| Crystal | Space group | Case | Theory | Remark | Result |
|---|---|---|---|---|---|
| Ge$_2$O(BO$_3$)$_2$ | Cm | - | DFT-r2SCAN | - | density 2.64 g/cm³; energy above competing phases 69 meV/atom; cohesive energy 5.72 eV/atom |
| GeSbSe | P-3m1 | - | r2SCAN+rVV10 | - | magnetic moment 0.00 μB/atom |
| CuPI$_5$ | P-42m | - | r2SCAN+rVV10 | - | density 4.29 g/cm³; energy above competing phases 183 meV/atom; cohesive energy 2.07 eV/atom; states at Fermi level 0.43 per eV per atom |
| Cu$_3$Sc$_5$S$_4$ | R-3m | - | DFT-r2SCAN | - | mean voltage with Li down to 0.05 V 0.25 V; capacity for Li down to 0.05 V 394 mAh/g; change of volume with Li down to 0.05 V 62 % |
| MgBe3O4 | Pmn21 | - | DFT-HSE06 | - | magnetic moment 0.00 μB/atom |
| Cs$_{12}$GaGe$_4$NbS$_{18}$ | Cm | - | r2SCAN+rVV10 | - | formation energy -1.23 eV/atom |
| CsInSiO$_4$ | C222$_1$ | - | r2SCANh | - | theoretical least direct gap 4.36 eV; density 4.37 g/cm³ |
| NaCdAs | P-62m | - | DFT-r2SCAN | - | shear modulus 26 GPa; Young's modulus 66 GPa |
| Mn$_2$Te$_2$Se | P6$_3$/mmc | - | HSE06+D3 | the magnetic order is undecided | magnetic moment 1.60 μB/atom |
| CaMnFe4O8 | R3m | - | r2SCAN+U | - | formation energy -1.92 eV/atom |
| Mg$_2$Ti$_2$Se$_5$ | P1 | - | r2SCAN+rVV10 | the magnetic order is undecided | largest atomic moment 0.85 μB; size of the spin polarisation at Fermi level 46 %; lead of parallel spins over the best other order -2 meV per magnetic atom |
| Bi3O2S3 | I4/mmm | - | r2SCAN+D4 | - | theoretical band gap 0.57 eV |
| Bi$_3$GaSe$_6$ | P3m1 | - | r2SCAN+rVV10 | - | formation energy -0.46 eV/atom |
| HgSn$_2$As$_2$(10-10) surface | P-3m1 | - | r2SCAN+rVV10 | - | work function 4.32 eV |
| Ti4CoC4 | P4/nmm | - | DFT-PBEsol | - | shear modulus 164 GPa; Young's modulus 404 GPa |
| Na3Sc2TiSe6 | P-3m1 | double counting: fixed, bands: pbesol, kelvin: 600 | PBEsol+DMFT at 600 K with a fixed double counting | - | magnetic ions' share of the states at the poorer edge of the gap by DMFT, taken as 0 if there is no gap or a wide band sets it 0.00 % |
| LaLuTe3 | P21/m | - | r2SCAN+rVV10 | - | magnetic moment 0.00 μB/atom |
| VWS8 | P1 | - | r2SCAN+D4 | - | density 3.53 g/cm³; energy above competing phases 55 meV/atom |
| Sn$_3$O$_4$ | P2$_1$/c | - | r2SCAN+rVV10 | - | density 6.18 g/cm³; cohesive energy 4.76 eV/atom |
| α-NiMoO4 | C2/m | - | r2SCAN+U | - | volume 12.3 Å³/atom |
| BiB$_4$N$_4$ | P2$_1$/c | - | vdW-DF3-opt2 | - | density 4.71 g/cm³; energy above competing phases 27 meV/atom |
| Fe$_3$Al$_4$Si | C2/c | - | DFT-r2SCAN | - | volume 13.0 Å³/atom |
| Ba3Sc2V2As2O5 | I4/mmm | u: 4.8, double counting: following, bands: pbesol, kelvin: 600 | PBEsol+DMFT at 600 K with U = 4.8 eV, paramagnetic | - | paramagnet's gap by DMFT 0.0 eV; paramagnet's largest lasting local moment along one axis by DMFT 1.57 μB; largest instantaneous local moment along one axis by DMFT 2.36 μB |
| Rb$_3$SiTe$_3$ | C2/m | - | diffusion Monte Carlo on cohesion (with LDA's fixed nodes) | - | cohesive energy by diffusion Monte Carlo 3.07 eV per atom |
| Li$_4$MoO$_4$ | Cmcm | - | DFT-r2SCAN | - | magnetic moment 0.00 μB/atom |
| Ga$_3$O$_2$N | Cmce | - | DFT-r2SCAN | - | magnetic moment 0.00 μB/atom |
| LiCa$_2$CuNi$_6$O$_{16}$ | P1 | - | r2SCAN+U | - | bulk modulus 90 GPa |
| CuAl3Te5 | P1 | (010) surface | r2SCAN+rVV10 | may be polar | surface energy 0.61 J/m2 |
| AlSi$_3$N$_5$ | Cmc2$_1$ | - | DFT-r2SCAN | - | density 3.18 g/cm³; energy above competing phases 131 meV/atom; cohesive energy 5.84 eV/atom |
| Ti$_3$B$_4$C | P6$_3$/mmc | - | DFT-r2SCAN | - | shear modulus 245.9 GPa; Young's modulus 559 GPa |
| RhVO$_4$ | Cmmm | double counting: following, bands: pbesol, kelvin: 600 | PBEsol+DMFT at 600 K | - | magnetic ions' share of the states at the poorer edge of the gap by DMFT, taken as 0 if there is no gap or a wide band sets it 0.00 %; quasiparticle weight by DMFT 0.00 |
| Y2Mn3Ga | R-3m | - | DFT-r2SCAN | - | largest atomic moment 3.88 μB; magnetisation 0.00 T; size of the spin polarisation at Fermi level 0.00 %; lead of parallel spins over the best other order -111 meV per magnetic atom |